[r2SCAN] Bi2MnZr6 (space group P-62m, #189): average volume of zirconium atoms by Bader partitioning = 19.0 Å^3, average volume of manganese atoms by Bader partitioning = 23.8 Å^3, average volume of bismuth atoms by Bader partitioning = 33.0 Å^3
[r2SCAN] RuCoSc2 (space group Fm-3m, #225): average volume of scandium atoms by Bader partitioning = 10.4 Å^3, average volume of cobalt atoms by Bader partitioning = 18.6 Å^3, average volume of ruthenium atoms by Bader partitioning = 24.7 Å^3
[r2SCAN+rVV10] Nb2Te (space group P4/nmm): average volume of niobium atoms by Bader partitioning = 17.4 Å^3, average volume of tellurium atoms by Bader partitioning = 30.1 Å^3
[r2SCAN] IrCo4Fe (space group P4/mmm, #123): average volume of iron atoms by Bader partitioning = 10.9 Å^3, average volume of cobalt atoms by Bader partitioning = 10.9 Å^3, average volume of iridium atoms by Bader partitioning = 16.6 Å^3
[r2SCAN] La3Au9Ga2 (space group Immm): average volume of lanthanum atoms by Bader partitioning = 21.5 Å^3, average volume of gold atoms by Bader partitioning = 23.0 Å^3, average volume of gallium atoms by Bader partitioning = 15.4 Å^3
[r2SCAN+rVV10] C12H8CdI2N4O (space group P2_1, #4): average volume of cadmium atoms by Bader partitioning = 19.2 Å^3, average volume of carbon atoms by Bader partitioning = 9.9 Å^3, average volume of oxygen atoms by Bader partitioning = 14.3 Å^3, average volume of nitrogen atoms by Bader partitioning = 14.4 Å^3, average volume of hydrogen atoms by Bader partitioning = 6.7 Å^3, average volume of iodine atoms by Bader partitioning = 55.0 Å^3
[r2SCAN] Zn2Sc6ON (space group Fm-3m, #225): average volume of scandium atoms by Bader partitioning = 12.3 Å^3, average volume of zinc atoms by Bader partitioning = 33.3 Å^3, average volume of oxygen atoms by Bader partitioning = 12.1 Å^3, average volume of nitrogen atoms by Bader partitioning = 14.0 Å^3
[r2SCAN] Pd5Rh4Ge4 (space group I4/m, #87): average volume of rhodium atoms by Bader partitioning = 15.2 Å^3, average volume of palladium atoms by Bader partitioning = 16.0 Å^3, average volume of germanium atoms by Bader partitioning = 12.5 Å^3
[r2SCAN+rVV10] ZrAuBa2S5 (space group Cmc2_1, #36): average volume of barium atoms by Bader partitioning = 25.3 Å^3, average volume of gold atoms by Bader partitioning = 24.5 Å^3, average volume of zirconium atoms by Bader partitioning = 12.8 Å^3, average volume of sulfur atoms by Bader partitioning = 27.5 Å^3
[r2SCAN] RuMnCrV (space group F-43m, #216): average volume of vanadium atoms by Bader partitioning = 10.5 Å^3, average volume of chromium atoms by Bader partitioning = 12.4 Å^3, average volume of manganese atoms by Bader partitioning = 11.6 Å^3, average volume of ruthenium atoms by Bader partitioning = 19.4 Å^3
[r2SCAN] Mg3RhPd (space group Cmcm): average volume of magnesium atoms by Bader partitioning = 6.5 Å^3, average volume of rhodium atoms by Bader partitioning = 32.6 Å^3, average volume of palladium atoms by Bader partitioning = 30.0 Å^3
[r2SCAN+rVV10] Rb2CsTeF (space group P4/mmm, #123): average volume of cesium atoms by Bader partitioning = 36.3 Å^3, average volume of rubidium atoms by Bader partitioning = 28.8 Å^3, average volume of tellurium atoms by Bader partitioning = 64.2 Å^3, average volume of fluorine atoms by Bader partitioning = 16.2 Å^3
[r2SCAN] ZrFeRu2C (space group P4/mmm): average volume of zirconium atoms by Bader partitioning = 12.7 Å^3, average volume of iron atoms by Bader partitioning = 11.6 Å^3, average volume of ruthenium atoms by Bader partitioning = 16.4 Å^3, average volume of carbon atoms by Bader partitioning = 8.1 Å^3
[r2SCAN] Sc2CuZn (space group Fm-3m): average volume of scandium atoms by Bader partitioning = 11.9 Å^3, average volume of copper atoms by Bader partitioning = 23.3 Å^3, average volume of zinc atoms by Bader partitioning = 23.8 Å^3
[r2SCAN] MgCrPd6 (space group P4/mmm): average volume of magnesium atoms by Bader partitioning = 5.4 Å^3, average volume of chromium atoms by Bader partitioning = 10.6 Å^3, average volume of palladium atoms by Bader partitioning = 17.3 Å^3
[r2SCAN] In3CuCa3Ge2 (space group P-62m, #189): average volume of calcium atoms by Bader partitioning = 14.4 Å^3, average volume of copper atoms by Bader partitioning = 20.7 Å^3, average volume of indium atoms by Bader partitioning = 26.3 Å^3, average volume of germanium atoms by Bader partitioning = 31.5 Å^3
[r2SCAN+U] VSiO3 (space group C2/c, #15): average volume of vanadium atoms by Bader partitioning = 9.9 Å^3, average volume of silicon atoms by Bader partitioning = 2.8 Å^3, average volume of oxygen atoms by Bader partitioning = 13.3 Å^3
[r2SCAN+rVV10] Ta2TeSe2 (space group C2/m, #12): average volume of tantalum atoms by Bader partitioning = 15.2 Å^3, average volume of tellurium atoms by Bader partitioning = 31.3 Å^3, average volume of selenium atoms by Bader partitioning = 27.6 Å^3
[r2SCAN] CoNi3Rh3 (space group P63/m): average volume of cobalt atoms by Bader partitioning = 10.2 Å^3, average volume of nickel atoms by Bader partitioning = 10.6 Å^3, average volume of rhodium atoms by Bader partitioning = 14.5 Å^3
[r2SCAN] V3Ni5Sb5 (space group C2): average volume of vanadium atoms by Bader partitioning = 11.0 Å^3, average volume of nickel atoms by Bader partitioning = 15.4 Å^3, average volume of antimony atoms by Bader partitioning = 25.3 Å^3
[r2SCAN] CaCe3P4 (space group Cmmm): average volume of calcium atoms by Bader partitioning = 14.1 Å^3, average volume of cerium atoms by Bader partitioning = 20.6 Å^3, average volume of phosphorus atoms by Bader partitioning = 32.0 Å^3
[r2SCAN+U] Sr4CmTi5O15 (space group C2/m, #12): average volume of strontium atoms by Bader partitioning = 15.6 Å^3, mean Bader volume per curium atom = 17.0 Å^3, average volume of titanium atoms by Bader partitioning = 6.7 Å^3, average volume of oxygen atoms by Bader partitioning = 12.4 Å^3
[r2SCAN] TiRhLaO6 (space group C2, #5): average volume of lanthanum atoms by Bader partitioning = 18.3 Å^3, average volume of rhodium atoms by Bader partitioning = 10.3 Å^3, average volume of titanium atoms by Bader partitioning = 7.0 Å^3, average volume of oxygen atoms by Bader partitioning = 13.4 Å^3
[r2SCAN+rVV10] ScRbCl4 (space group Pbcn, #60): average volume of rubidium atoms by Bader partitioning = 29.0 Å^3, average volume of scandium atoms by Bader partitioning = 9.7 Å^3, average volume of chlorine atoms by Bader partitioning = 34.3 Å^3